At the LAK on r2SCAN geometries level, a Zn atom (bonded to 4 O; to 5 O without the defect; 2.49 Å from the defect) at an O vacancy holding two H (charge 0; as two H on metals; the missing O was bonded to 2 In and 2 Zn; nearest metals In at 2.0 Å, Zn at 2.2 Å, In at 2.3 Å, Zn at 2.5 Å and Zn at 3.5 Å) in a-InGaZnO4 (low density, 5.53 g/cc) (remark: such values missed their lab check; a learned potential made the glass; the sign means little, as η is near 1) shows a ⁶⁷Zn quadrupole coupling constant (C_Q) of 15.9 MHz. According to r²SCAN, a Zn atom (bonded to 3 O; to 4 O without the defect; 2.62 Å from the defect) at an O vacancy (charge +2; the missing O was bonded to 4 Zn; nearest metals Zn at 2.1 Å, Zn at 2.5 Å, Zn at 2.6 Å, Zn at 2.7 Å and Zn at 3.7 Å) in amorphous indium-zinc oxide (1:5 In:Zn) (remark: such values missed their lab check; a learned potential made the glass; includes a lasting rearrangement of the glass) has a ⁶⁷Zn quadrupole coupling constant (C_Q) of 46.3 MHz and an asymmetry ηQ of the quadrupole coupling tensor of 0.65. According to LAK on r2SCAN geometries, a Zn atom (bonded to 4 O; 3.42 Å from the defect) at an O vacancy (charge 0; the missing O was bonded to 2 In, 1 Ga and 1 Zn; nearest metals Ga at 1.7 Å, In at 2.1 Å, In at 2.4 Å, Zn at 2.7 Å and Zn at 2.9 Å) in amorphous mixed oxide of indium, gallium and zinc in the atomic proportions 2:1:3 (remark: such values missed their lab check; a learned potential made the glass; it may ionize in a larger cell) has a ⁶⁷Zn quadrupole coupling constant (C_Q) of -12.7 MHz. At the HSE06 on r2SCAN geometries level, a Zn atom (bonded to 4 O; 3.91 Å from the defect) at an O vacancy (charge 0; the missing O was bonded to 3 In; nearest metals In at 1.5 Å, In at 1.9 Å, In at 2.6 Å, In at 3.0 Å and In at 3.5 Å) in amorphous mixed oxide of indium, gallium and zinc in the atomic proportions 10:1:1 (remark: such values missed their lab check; a learned potential made the glass) shows a ⁶⁷Zn quadrupole coupling constant (C_Q) of 19.7 MHz. At the r²SCAN level, a Zn atom (bonded to 4 O; to 5 O without the defect; 2.51 Å from the defect) at an O vacancy holding one H (charge +1; as H on metal; the missing O was bonded to 2 Ga and 2 Zn; nearest metals Ga at 1.8 Å, Ga at 2.3 Å, Zn at 2.3 Å, Zn at 2.5 Å and Zn at 3.2 Å) in amorphous In-Ga-Zn oxide (In:Ga:Zn = 1:3:6) (remark: such values missed their lab check; a learned potential made the glass) shows a ⁶⁷Zn quadrupole coupling constant (C_Q) of 30.1 MHz and an asymmetry ηQ of the quadrupole coupling tensor of 0.83. At the HSE06 on r2SCAN geometries level, a Zn atom (bonded to 4 O; 2.42 Å from the defect) at interstitial H (charge -1; as a hydroxyl; nearest metals Zn at 2.4 Å, Zn at 2.4 Å, Zn at 2.5 Å, In at 2.8 Å and In at 2.9 Å) in amorphous In-Ga-Zn oxide (In:Ga:Zn = 3:1:2) (remark: such values missed their lab check; a learned potential made the glass; metals trap two of the electrons, and in HSE06 such forms are almost never as stable as charge +1) shows a ⁶⁷Zn quadrupole coupling constant (C_Q) of 21.5 MHz. According to LAK on r2SCAN geometries, a Zn atom (neighbours O at 1.92, 1.96 and 1.99 Å; H at 1.69 Å; nearest metal Ga at 2.91 Å; 1.69 Å from the defect) at an O vacancy holding one H (charge -1; as H on metal; the missing O was bonded to 1 Ga and 3 Zn; nearest metals Zn at 1.7 Å, Zn at 1.8 Å, Zn at 2.3 Å, Ga at 2.8 Å and In at 3.5 Å) in amorphous mixed oxide of indium, gallium and zinc in the atomic proportions 1:2:1 (remark: such values missed their lab check; a learned potential made the glass; metals trap two of the electrons, and in HSE06 such forms are almost never as stable as charge +1) has a ⁶⁷Zn quadrupole coupling constant (C_Q) of 19.0 MHz and an asymmetry ηQ of the quadrupole coupling tensor of 0.67. At the HSE06 on r2SCAN geometries level, a Zn atom (bonded to 5 O at 1.97 to 2.36 Å) in amorphous mixed oxide of indium, gallium and zinc in the atomic proportions 1:1:4 (pristine, quenched model 4) (remark: such values missed their lab check; a learned potential made the glass) shows a ⁶⁷Zn quadrupole coupling constant (C_Q) of 27.2 MHz. According to r²SCAN, a Zn atom (bonded to 4 O; 2.12 Å from the defect) at an O vacancy (charge +2; the missing O was bonded to 1 Ga and 2 Zn; nearest metals Ga at 1.8 Å, Zn at 2.1 Å, Zn at 2.2 Å, Ga at 3.2 Å and Zn at 3.5 Å) in amorphous gallium-zinc oxide (1:1 Ga:Zn) (remark: such values missed their lab check; a learned potential made the glass; the sign means little, as η is near 1) has a ⁶⁷Zn quadrupole coupling constant (C_Q) of -19.2 MHz and an asymmetry ηQ of the quadrupole coupling tensor of 0.95. According to LAK on r2SCAN geometries, a Zn atom (bonded to 4 O; 2.67 Å from the defect) at interstitial H (charge -1; as a hydroxyl; nearest metals Zn at 2.7 Å, In at 2.8 Å, In at 2.8 Å, In at 2.8 Å and Zn at 2.9 Å) in amorphous mixed oxide of indium, gallium and zinc in the atomic proportions 5:1:3 (remark: such values missed their lab check; a learned potential made the glass; it may ionize in a larger cell; metals trap two of the electrons, and in HSE06 such forms are almost never as stable as charge +1; includes a lasting rearrangement of the glass; the sign means little, as η is near 1) has a ⁶⁷Zn quadrupole coupling constant (C_Q) of 16.7 MHz. At the r2SCAN with semicore states level, a Zn atom (bonded to 4 O at 1.87 to 2.35 Å) in amorphous mixed oxide of indium, gallium and zinc in the atomic proportions 4:2:3 (pristine, quenched model 6) (remark: such values missed their lab check; a learned potential made the glass; the sign means little, as η is near 1) shows a ⁶⁷Zn quadrupole coupling constant (C_Q) of -35.2 MHz. According to HSE06 on r2SCAN geometries, a Zn atom (bonded to 3 O; to 4 O without the defect; 2.00 Å from the defect) at an O vacancy (charge 0; the missing O was bonded to 2 In and 3 Zn; nearest metals Zn at 2.0 Å, In at 2.0 Å, Zn at 2.1 Å, In at 2.2 Å and Zn at 2.5 Å) in amorphous In-Zn oxide (In:Zn = 1:2) (remark: such values missed their lab check; a learned potential made the glass; it may ionize in a larger cell) has a ⁶⁷Zn quadrupole coupling constant (C_Q) of 17.3 MHz. At the HSE06 on r2SCAN geometries level, a Zn atom (bonded to 5 O; 3.99 Å from the defect) at an O vacancy (charge +2; the missing O was bonded to 4 Ga; nearest metals Ga at 1.9 Å, Ga at 2.1 Å, Ga at 2.2 Å, Ga at 2.4 Å and Ga at 3.6 Å) in amorphous gallium-zinc oxide (5:1 Ga:Zn) (remark: such values missed their lab check; a learned potential made the glass) shows a ⁶⁷Zn quadrupole coupling constant (C_Q) of 33.4 MHz. At the HSE06 on r2SCAN geometries level, a Zn atom (bonded to 4 O at 1.94 to 2.13 Å) in amorphous gallium-zinc oxide (1:2 Ga:Zn) (pristine, quenched model 1) (remark: such values missed their lab check; a learned potential made the glass) shows a ⁶⁷Zn quadrupole coupling constant (C_Q) of 24.8 MHz. At the LAK on r2SCAN geometries level, a Zn atom (bonded to 4 O; 2.96 Å from the defect) at an O vacancy holding two H (charge 0; as two H on metals; the missing O was bonded to 2 In and 2 Zn; nearest metals Zn at 2.1 Å, Zn at 2.2 Å, In at 2.2 Å, In at 2.5 Å and Zn at 3.5 Å) in amorphous mixed oxide of indium, gallium and zinc in the atomic proportions 1:1:2 (remark: such values missed their lab check; a learned potential made the glass) shows a ⁶⁷Zn quadrupole coupling constant (C_Q) of 23.4 MHz. At the LAK on r2SCAN geometries level, a Zn atom (bonded to 4 O; 3.18 Å from the defect) at an O vacancy holding one H (charge +1; as H on metal; the missing O was bonded to 3 In and 1 Zn; nearest metals Zn at 2.0 Å, In at 2.2 Å, In at 2.2 Å, In at 2.7 Å and Zn at 3.3 Å) in amorphous indium-zinc oxide (1:1 In:Zn) (remark: such values missed their lab check; a learned potential made the glass) shows a ⁶⁷Zn quadrupole coupling constant (C_Q) of -16.9 MHz. At the LAK on r2SCAN geometries level, a Zn atom (bonded to 4 O; 3.76 Å from the defect) at interstitial H (charge -1; as H on metal; nearest metals In at 1.8 Å, Zn at 2.1 Å, In at 2.6 Å, Zn at 2.8 Å and In at 3.0 Å) in amorphous mixed oxide of indium, gallium and zinc in the atomic proportions 4:1:1 (remark: such values missed their lab check; a learned potential made the glass; usually not the lowest form at this charge) shows a ⁶⁷Zn quadrupole coupling constant (C_Q) of -18.8 MHz. According to HSE06 on r2SCAN geometries, a Zn atom (bonded to 5 O at 1.95 to 2.47 Å) in amorphous In-Ga-Zn oxide (In:Ga:Zn = 5:1:6) (defect-free, quenched sample 1) (remark: such values missed their lab check; a learned potential made the glass; the sign means little, as η is near 1) has a ⁶⁷Zn quadrupole coupling constant (C_Q) of -16.8 MHz. At the HSE06 on r2SCAN geometries level, a Zn atom (bonded to 4 O; 3.52 Å from the defect) at an O vacancy holding one H (charge +1; as H on metal; the missing O was bonded to 4 Zn; nearest metals Zn at 1.8 Å, Zn at 1.9 Å, Zn at 1.9 Å, Zn at 2.7 Å and Ga at 3.8 Å) in amorphous gallium-zinc oxide (1:5 Ga:Zn) (remark: such values missed their lab check; a learned potential made the glass) shows a ⁶⁷Zn quadrupole coupling constant (C_Q) of 31.9 MHz. According to LAK on r2SCAN geometries, a Zn atom (neighbours O at 2.04, 2.04, 2.06, 2.25 and 2.30 Å; nearest metal In at 3.01 Å; 2.76 Å from the defect) at interstitial H (charge +1; as a hydroxyl; nearest metals Zn at 2.4 Å, In at 2.7 Å, In at 2.7 Å, Zn at 2.8 Å and In at 2.9 Å) in amorphous indium-zinc oxide (2:1 In:Zn) (remark: such values missed their lab check; a learned potential made the glass; includes a lasting rearrangement of the glass; the sign means little, as η is near 1) has a ⁶⁷Zn quadrupole coupling constant (C_Q) of 20.6 MHz and an asymmetry ηQ of the quadrupole coupling tensor of 0.94. According to HSE06 on r2SCAN geometries, a Zn atom (bonded to 4 O; 2.30 Å from the defect) at an O vacancy (charge 0; the missing O was bonded to 1 In and 3 Zn; nearest metals In at 1.7 Å, Zn at 1.8 Å, Zn at 1.9 Å, Zn at 2.3 Å and Zn at 3.4 Å) in amorphous indium-zinc oxide (1:3 In:Zn) (remark: such values missed their lab check; a learned potential made the glass) has a ⁶⁷Zn quadrupole coupling constant (C_Q) of 26.1 MHz. At the HSE06 on r2SCAN geometries level, a Zn atom (bonded to 4 O at 1.97 to 2.00 Å) in amorphous mixed oxide of indium, gallium and zinc in the atomic proportions 2:1:2 (pristine, quenched model 1) (remark: such values missed their lab check; a learned potential made the glass) shows a ⁶⁷Zn quadrupole coupling constant (C_Q) of 16.3 MHz. According to HSE06 on r2SCAN geometries, a Zn atom (bonded to 4 O; 2.93 Å from the defect) at interstitial H (charge +1; as a hydroxyl; nearest metals Ga at 2.4 Å, Zn at 2.5 Å, Zn at 2.8 Å, Zn at 2.9 Å and Zn at 2.9 Å) in amorphous mixed oxide of indium, gallium and zinc in the atomic proportions 1:3:2 (remark: such values missed their lab check; a learned potential made the glass) has a ⁶⁷Zn quadrupole coupling constant (C_Q) of -18.6 MHz. According to HSE06 on r2SCAN geometries, a Zn atom (bonded to 4 O at 1.96 to 2.06 Å) in amorphous mixed oxide of indium, gallium and zinc in the atomic proportions 2:2:1 (pristine, quenched model 2) (remark: such values missed their lab check; a learned potential made the glass) has a ⁶⁷Zn quadrupole coupling constant (C_Q) of 13.5 MHz. According to HSE06 on r2SCAN geometries, a Zn atom (bonded to 4 O at 1.92 to 2.21 Å) in amorphous mixed oxide of indium, gallium and zinc in the atomic proportions 3:1:1 (pristine, quenched model 2) (remark: such values missed their lab check; a learned potential made the glass) has a ⁶⁷Zn quadrupole coupling constant (C_Q) of 25.1 MHz. According to HSE06 on r2SCAN geometries, a Zn atom (bonded to 4 O; 3.56 Å from the defect) at an O vacancy (charge +2; the missing O was bonded to 2 In, 1 Ga and 1 Zn; nearest metals Zn at 2.2 Å, Ga at 2.4 Å, In at 2.4 Å, In at 2.6 Å and Zn at 3.5 Å) in amorphous mixed oxide of indium, gallium and zinc in the atomic proportions 2:1:1 (remark: such values missed their lab check; a learned potential made the glass) has a ⁶⁷Zn quadrupole coupling constant (C_Q) of -20.0 MHz. At the r²SCAN level, a Zn atom (bonded to 5 O at 1.90 to 2.43 Å) in amorphous In-Ga-Zn oxide (In:Ga:Zn = 1:4:1) (defect-free, quenched sample 2) (remark: such values missed their lab check; a learned potential made the glass) shows a ⁶⁷Zn quadrupole coupling constant (C_Q) of -8.0 MHz and an asymmetry ηQ of the quadrupole coupling tensor of 0.25.